Simulation summary

crystal & method & remark & result \\
\hline
CH3C(CH)OH(a) → CH2C(CH)OH(a) + H(a) on the Rh(111) facet & harmonic transition-state theory on optB88-vdW//rev-vdW-DF2 & the same calculation in rev-vdW-DF2 missed its lab check on barriers & log10 of the forward rate coefficient in s⁻¹ at 200 °C 7.5; log10 of the forward rate coefficient in s⁻¹ at 300 °C 8.4; log10 of the forward rate coefficient in s⁻¹ at 400 °C 9.1; log10 of the reverse reaction rate per site in s⁻¹ at unit coverages and 300 °C 6.6 \\
AlI(ad) + H(ad) → Al(ad) + HI(ad) on Al/Rh-terminated RhAl(110) & harmonic transition-state theory on optB88-vdW//rev-vdW-DF2 & the same calculation in rev-vdW-DF2 missed its lab check on barriers; probably too high; only an estimate, as no saddle converged & log10 of the forward rate constant in s⁻¹ at 200 °C, per site at unit coverages -10.9; log10 of the forward rate constant in s⁻¹ at 300 °C, per site at unit coverages -6.5; log10 of the forward rate constant in s⁻¹ at 400 °C, per site at unit coverages -3.3; log10 of the reverse reaction rate per site in s⁻¹ at unit coverages and 300 °C 9.4 \\
the reaction SiCl2N(CH3)2* → SiClN(CH3)2* + Cl* on Ru/Si-terminated CsCl-type RuSi(110) & harmonic transition-state theory on r²SCAN+rVV10//rev-vdW-DF2 & the same calculation in rev-vdW-DF2 missed its lab check on barriers & log10 of the forward rate coefficient in s⁻¹ at 200 °C 7.4; log10 of the forward rate coefficient in s⁻¹ at 300 °C 8.5; log10 of the forward rate coefficient in s⁻¹ at 400 °C 9.2; log10 of the reverse reaction rate per site in s⁻¹ at unit coverages and 300 °C 10.3 \\
fluorine transfer from adsorbed Ta(NH3)F4 to the N-terminated ε-TaN(10-11) surface to form adsorbed Ta(NH3)F3 & harmonic transition-state theory on rev-vdW-DF2 & this method missed its lab check on barriers; the barrier may be too low, as DFT didn't follow the whole path & log10 of the forward rate coefficient in s⁻¹ at 200 °C 10.4; log10 of the forward rate coefficient in s⁻¹ at 300 °C 10.8; log10 of the forward rate coefficient in s⁻¹ at 400 °C 11.1; log10 of the reverse reaction rate per site in s⁻¹ at unit coverages and 300 °C 6.1 \\